Computed values

Formula & Space group & Case & Theory & Remark & Result \\
\hline
Si$_{2}$H$_{6}$(a) → SiH$_{3}$SiH$_{2}$(a) + H(a) on the Ru(0001) surface with a preadsorbed oxygen density of 11.8 atoms/nm² & - & surface cell area 1.02 nm² & optB88-vdW//rev-vdW-DF2 & the same calculation in rev-vdW-DF2 missed its lab check on clean surfaces' barriers; it may split as it lands & forward activation barrier from the adsorbed reactant 0.16 eV \\
YAl$_{3}$N$_{4}$ & Cm, monoclinic & Ga at the Y position, alloy with ordered site occupancies & r²SCAN with HSE06 band edges + a polaron self-interaction correction & a charge may not be stable & zero-phonon energy for electron capture at a centre of charge +1 3.21 eV; Franck–Condon shift for electron capture at charge +1 0.73 eV; average phonon energy ⟨ħω⟩ for electron trapping at a defect of charge +1 66 meV; lower bound to the Huang-Rhys S factor for electron capture at a centre in charge state +1 11.1; classical energy barrier to non-radiative electron capture by the defect in charge state +1 2.10 eV; PL FWHM (300 K, electron capture, initial charge +1) 0.56 eV \\
TiO$_{2}$ (rutile) & - & (100) film strained 25% of the way to the lattice of WO2, space group Pnnm, the ideal rutile cell's axes & DFT-LDA & the same calculation in PBEsol on the r2SCAN+rVV10 structure missed its lab check & aa component of the electronic dielectric tensor 7.25; electronic dielectric constant ε$_{∞}$ along b 7.39; optical dielectric constant along the c axis 8.87 \\
gas-phase reaction Mo(C2H4)(CO)5 → Mo(CO)5 + C2H4 & - & - & ωB97M(2)//PBE0-D3(BJ) & this method missed its lab check & BDE at 298 K 128.7 kJ mol⁻¹ \\
α-cristobalite SiO$_{2}$(101) with 4.9 Q³ silanols/nm² & - & surface Si atom (bonded to 3 O, and to O of the adsorbate; 1.9 Å below the adsorbate-free surface's top heavy atom) beside reacted MeCHO (turned into C2H5O2 (with OH from the slab, on Si)), coverage = 0.61/nm2 & PBEsol ΔSCF on r²SCAN+rVV10 geometries & its lab check passed, but had no case like this; other products may be lower & silicon 2p3/2 ionisation energy referred to the adsorbate-free surface's vacuum level after calibration against a single measured line 108.24 eV; Si 2p3/2 relative binding energy (substrate line set to zero) -0.16 eV \\
an O vacancy in amorphous In-Zn oxide (In:Zn = 1:2) & - & 156-atom sample no. 7 & DD-PBE0 + transition-state theory with r²SCAN prefactors & a learned potential made the glass; not checked against measurements; the highest saddle's energy is only estimated & base-10 logarithm of the defect diffusivity in cm²/s at 100 °C in the +2 charge state -17.0; base-10 logarithm of the defect diffusivity in cm²/s at 200 °C in the +2 charge state -13.7; base-10 logarithm of the defect diffusivity in cm²/s at 300 °C in the +2 charge state -11.6; base-10 logarithm of the defect diffusivity in cm²/s at 400 °C in the +2 charge state -10.1 \\
Σ27 (115)[1-10] symmetric tilt grain boundary in rock-salt HfN & - & - & DFT (PBEsol) & not checked against measurements & GB energy 2.155 J m⁻² \\
a vacancy of S beside a vacancy of S in the same plane in free-standing monolayer 2H-WS2 & - & - & r²SCAN+rVV10 & not checked against measurements & E$_{f}$ (q = 0) vs. α-S 6.18 eV; E$_{f}$ (q = 0, W-rich) 3.63 eV; E$_{f}$ (q = 0, S-rich) 6.18 eV \\
gas-phase reaction SiCp(OMe)3 → SiCp(OMe)2 + OMe & - & - & a collision-limit estimate on r²SCAN-D4//PBE0-D3(BJ) & not checked against measurements & upper bound on log10(k∞/s⁻¹) at 200 °C -32.4; upper bound on log10(k∞/s⁻¹) at 300 °C -23.3; upper bound on log10(k∞/s⁻¹) at 400 °C -16.9 \\
surface reaction Al(CH$_{3}$)Br_ads → AlBr_ads + CH$_{3}$_ads over Mo(110) & - & - & harmonic transition-state theory on RPBE//rev-vdW-DF2 & a bond is so stretched that an adsorbate may be little more than its pieces; the barrier may be far too high, as the path may not begin at the reactant's lowest pose; no saddle, as the path falls straight to the products & log10 of the rate constant of the forward reaction in s⁻¹ at 200 °C 3.7; log10 of the rate constant of the forward reaction in s⁻¹ at 300 °C 5.1; log10 of the rate constant of the forward reaction in s⁻¹ at 400 °C 6.0 \\
SiH$_{4}$ on the bare iridium (111) surface & - & coverage 0.98 per nm², reacted: split into SiH (on Ir) and 3 × H (on Ir), 3 Si-H bonds opened & vdW-DF2 & the same calculation in r2SCAN+rVV10 missed its lab check & energy of reactive adsorption from the gas phase, negative for exothermic adsorption -1.78 eV \\
reaction Ni(CH2CHCH2)2(g) + 3 Al(CH3)3(g) → NiAl3(s) + 15/2 C2H2(g) + 11 H2(g) & - & - & optB88-vdW//rev-vdW-DF2 & this method missed its lab check, putting depositions too far uphill & reaction energy (electronic) 18.77 eV; free energy of reaction, ΔG$_{r}$, at 200 °C and a partial pressure of 1 bar for each gas 8.16 eV; free energy of reaction, ΔG$_{r}$, at 300 °C and a partial pressure of 1 bar for each gas 6.43 eV; free energy of reaction, ΔG$_{r}$, at 400 °C and a partial pressure of 1 bar for each gas 4.66 eV \\